Ag2I2Cl5 (C2/m) by r2SCAN+rVV10 → ωp 1.68 eV, rms band velocity at the Fermi level 3.02 ×10⁵ m/s, product of resistivity and mean free path 53.7 ×10⁻¹⁶ Ω m², lowest free-carrier plasma energy 0.17 eV, maximum Drude plasma frequency 2.84 eV, figure of merit ρλ along the optimal transport axis 18.8 ×10⁻¹⁶ Ω m²
CeCo2As2 (I4/mmm) by r²SCAN → real part of the dielectric function at 633 nm 0.88, imaginary permittivity ε″ at 633 nm 18